Calculated properties

With r2SCAN + spin-orbit coupling, we obtain for CuAu-type LiBi (remark: not checked against measurements) a total Fermi surface area, summed over both spins of 24.1 Å⁻², a vF (Fermi-surface average) of 12.5 ×10⁵ m/s and an electronic density of states at the Fermi energy, N(EF) of 0.315 states/(eV atom).
Calculations on a full inhibitor layer of isopropanol (bound by iPrOH + OH* → C3H7O* + H2O) on amorphous HfO2 with 6.7 OH/nm² (surface cell area 1.19 nm², 5.0 molecules nm⁻²) with optB88-vdW//r2SCAN+rVV10 (remark: r2SCAN+rVV10 missed its lab check on layers' densities and losses; one patch of a glass that a learned potential made; the full layer is unfavourable at 200 °C and 100 Pa) yield a layer-averaged reaction energy per molecule of -0.13 eV and a reaction energy for returning the most weakly bound molecule to the layer of 0.21 eV.
With DLPNO-CCSD(T)/CBS//B3LYP-D4 plus ωB97M-V/SMD solvation, we obtain for Ge(SiH3)3-H + H2O (aqueous Ge-H cleavage, SiGe cluster model) (direct mechanism in pure water, no adduct, 3 extra explicit H2O) (remark: this method missed its lab check; ωB97M-V's barriers for Ge and SiGe are far above those from measured etch rates) an effective activation Gibbs energy at 25 °C (maximum rise above the lowest preceding minimum, reactants included) of 216.3 kJ/mol and a log10 k (Eyring, per bond, k in s⁻¹, 25 °C, pure water) of -25.1.
Calculations on cyclo[CCCH2CH2CCHCHCH2] adsorbed on Rh(211) with r2SCAN+rVV10//rev-vdW-DF2 (remark: the same calculation in rev-vdW-DF2 missed its lab check; the slab's lower magnetic state isn't used) yield an E_form using CH4 gas and H2 gas as references of 7.62 eV.
Calculations on an In atom (with a share of the trapped electrons; neighbours O at 2.15 and 2.28 Å; nearest metal In at 3.42 Å; 3.87 Å from the defect) at an O vacancy holding one H (charge -1; as H on metal; the missing O was bonded to 1 Ga and 2 Zn; nearest metals Ga at 1.8 Å, Zn at 2.3 Å, Zn at 2.7 Å, In at 3.1 Å and Ga at 3.8 Å) in low-density non-crystalline InGaZnO4 (mass density 4.75 g/cm³) with LAK ΔSCF on r2SCAN geometries (remark: not checked against measurements; a learned potential made the glass; metals trap two of the electrons, and in HSE06 such forms are almost never as stable as charge +1; without the cell's charged background, about 0.2 eV higher per unit of positive charge) yield a core-electron binding energy shift ΔCEBE of In 3d from the In mean in the defect-free film of -0.28 eV.
With scalar-relativistic LDA, we obtain for the isolated neutral Ta–Os diatomic system (lowest electronic state found, head-on collision, vs. center-of-mass energy) (remark: not checked against measurements; lacks spin-orbit coupling, which matters here) a turning-point distance for a collision energy of 1 eV of 1.610 Å, a turning-point distance for a collision energy of 3 eV of 1.580 Å, a turning-point distance for a collision energy of 10 eV of 1.506 Å, a turning-point distance for a collision energy of 30 eV of 1.378 Å and a turning-point distance for a collision energy of 100 eV of 1.181 Å.
With RPBE on rescaled rev-vdW-DF2 geometries, we obtain for substitutional Sn at the Ni site 0.5 Å below the Ni/Si-terminated NiSi(111) surface (lattice parameters b < a < c) (remark: the same calculation in rev-vdW-DF2 missed its lab check on pure metals; a host atom moved far off its site; reference state: metastable, as a structure with a displaced host atom lies over 1 eV lower) an energy of segregation from the corresponding site 4.0 Å deep to this site (negative if favorable) of -3.06 eV.
Calculations on the loss of one H atom from adsorbed COOH to the Al/Ir-terminated IrAl(110) surface, leaving CO2* and H* with rev-vdW-DF2 (remark: this method missed its lab check) yield a forward barrier Ea,fwd, referenced to the adsorbed reactant of 0.85 eV.
With rev-vdW-DF2, we obtain for CH3CH2CH2CH3 adsorbed on Ru(10-15) a ΔE_ZPE upon adsorption of -0.04 eV, a net Bader charge of the adsorbate of 0.03 e, a change in work function due to adsorption of one adsorbate per 1.35 nm² of -0.70 eV and a highest harmonic vibrational frequency of the adsorbate of 3008 1/cm.
With r2SCAN+rVV10, we obtain for Sc-doped polar orthorhombic HfO2 (Pca2₁) with Sc on 6.25% of cation sites and charge-compensating vacancies on 1.56% of O sites ((111) layer biaxially strained by -1%, one Hf30Sc2O63 quasirandom cell, no configurational averaging) (remark: not checked against measurements) an average low-frequency dielectric constant at constant strain of 20.1, an out-of-plane static dielectric constant at fixed strain of 20.6, a mean optical dielectric constant of 4.70, a clamped static relative permittivity along a (long axis) of 18.0, a κ along b (static, fixed strain) of 21.3 and a low-frequency dielectric constant along [001], the polar axis, at constant strain of 21.1.
With ωB97M-V//r2SCAN+rVV10, we obtain for RuCp2 adsorbed on Si0.5Ge0.5(100)-(2×1), with one H on each dimer atom (coverage 0.82 per nm², intact) (remark: not checked against measurements; one random arrangement of the alloy) an E_ads (negative for stable adsorption) of -0.66 eV.
Calculations on wurtzite-type AlN with zinc substituted on 8.33% and silicon on 8.33% of the cation sites ((0001) layer biaxially strained by +3%, one Al40Zn4Si4N48 quasirandom cell, no configurational averaging) with PBEsol (remark: the same calculation in r2SCAN+rVV10 missed its lab check) yield an ordinary component of the high-frequency dielectric tensor, E ⊥ c of 4.81 and an electronic dielectric constant along [0001] of 5.01.
With r2SCAN, we obtain for a self-supporting film (orientation (001), thickness 1.7 nm) of titanium disilicide [Fddd] (a < b < c setting, 8 atomic planes, ordered N adatoms on the top face, coverage 5.1 nm⁻²) (remark: magnetic here, unlike the bulk, perhaps spuriously; functionals differ widely on its moments) a density of states at the Fermi energy per conductor atom of 0.374 states/(eV atom).
Calculations on Al5Mo [R-3c] (0.2 at% Mo above stoichiometry) with r2SCAN + transition-state theory with r2SCAN vibrations (remark: this method missed its lab check on diffusion in compounds; a lower path may exist) yield an Ea of Mo net-transport diffusivity (not tracer) at 300 °C, ∥ c of 2.69 eV, a log10 of the mass-transport (non-tracer) diffusion coefficient of Mo along the c axis in cm²/s at 100 °C of -39.8, a log10 of the mass-transport (non-tracer) diffusion coefficient of Mo along the c axis in cm²/s at 300 °C of -27.1, a log10 of the mass-transport (non-tracer) diffusion coefficient of Mo along the c axis in cm²/s at 400 °C of -23.5, a frequency factor D0 for net transport of molybdenum along c, as distinct from tracer diffusion of 0.0004 cm²/s and an activation volume for net-transport (non-tracer) diffusion of Mo along the c axis of 0.71 atomic volumes.
With HSE06 ΔSCF on r2SCAN geometries, we obtain for a pair made of O incorporated on the N sublattice and Sn incorporated on the Ga sublattice (O_N–Sn_Ga) in wurtzite gallium(III) nitride [P63mc] (charge 0, atom: Ga with 1 O at 1.91 Å and 3 N at 1.94 to 1.95 Å, 1.9 Å from the defect) (remark: such values missed their lab check, which had only other elements) a binding-energy shift of the Ga 2p photoemission peak from its position in the defect-free material of 0.19 eV.
Calculations on the electron-attachment-induced cleavage of vapor-phase SbOBr2 into neutral SbOBr and the atomic bromine anion with CCSD(T)//ωB97X-D3(BJ) (remark: not checked against measurements) yield a 0 K thermochemical limit for the reaction of -2.27 eV.
With r2SCAN-D4/SMD//B3LYP-D4, we obtain for the oxidative attack of HO2⁻ on the Si–Si bond of the SiF3–Si(SiH3)3 cluster model of Si in water (extra explicit H2O: 3, etchant: 1 mol/L, reaction type: multistep oxidation) (remark: this method missed its lab check; the change with temperature is unreliable) a base-10 logarithm of the per-bond Eyring rate in s⁻¹ at 80 °C and an etchant concentration of 1 mol L⁻¹ of 8.5.
Calculations on an isolated [110] nanowire with a diameter of 0.48 nm, made of tungsten disilicide [I4/mmm] (W2Si4 per period, 6 atoms in total) with r2SCAN (remark: partly reconstructed from the ideal cut; magnetic here, unlike the bulk, perhaps spuriously; another spin state competes) yield an electronic density of states at the Fermi energy, N(EF) of 0.287 states/(eV atom).
Calculations on CuAl2-type dichromium boride (structure optimized with r2SCAN) with LAK + Boltzmann transport with a constant mean free path (remark: the same calculation in r2SCAN missed its lab check; the lattice has imaginary phonons at 295 K in one or more functionals; so anisotropic that a polycrystal's value can lie far from the mean) yield a single-band carrier concentration at 295 K from the absolute value of the mean RH of 2.75 ×10²² cm⁻³ and a μH(295 K) per nm of mean free path of 2.35 cm²/Vs.
With HSE06 on r2SCAN geometries, we obtain for an O atom (bonded to 2 In, 1 Ga and 1 Zn; 3.55 Å from the defect) at an O vacancy holding one H (charge -1; as H on metal; the missing O was bonded to 2 In and 2 Ga; nearest metals In at 1.5 Å, Zn at 1.7 Å, In at 2.3 Å, Ga at 2.8 Å and Ga at 3.7 Å) in amorphous In-Ga-Zn oxide (In:Ga:Zn = 4:2:3) (remark: such values missed their lab check; a learned potential made the glass; metals trap two of the electrons, and in HSE06 such forms are almost never as stable as charge +1) a ¹⁷O C_Q of 2.17 MHz.
With r2SCAN+rVV10, we obtain for the ligand transfer F* + Zn(CH3)2 → CH3* + ZnF(CH3), which hands CH3 to a top Al atom (originally bonded to 3 O and 3 F) on fluorinated α-Al2O3(0001), with 15.3 F per nm² (1.37 nm² cell) (remark: a surface atom is also pulled from its site; the product has a lower form) a bond distance of the new C–Al bond in the final state of 1.91 Å.
Calculations on Fe on Si's site in GeSi3 [P-4m2] (an ordered alloy, on the 2g site with 2 Si + 2 Ge neighbours at a mean 2.38 Å) with DD-RSH-CAM (remark: less sure for a partly filled d or f shell; this method missed its lab check) yield an acceptor ionization energy (0/-1) of 0.30 eV and an E_CBM - E(0/-1) of 0.59 eV.
With RPBE, we obtain for SiH2/(2×2)-O/Ir(111) with a quarter monolayer of fcc-site O (molecular adsorbate, areal density 0.98 nm⁻²) (remark: at best metastable, as a reacted form is lower in r2SCAN+rVV10; a bond of the surface opens) a minimum Si-Ir distance between adsorbate Si and surface Ir of 2.38 Å.
With r2SCAN+rVV10, we obtain for the reaction Zn(C2H5)2(g) → ZnC2H5* + C2H5* (dissociative adsorption; ZnC2H5 goes to the P atom and C2H5 to the In atom) at the two atoms of one dimer (bare In and bare P) on clean mixed-dimer InP(001)-(2×4) surface (slab model with a 2.77 nm² lateral cell) (remark: not checked against measurements) a precursor-state adsorption energy before reaction (negative = bound) of -0.73 eV and a reaction energy ΔE, separated reactants → product of -1.38 eV.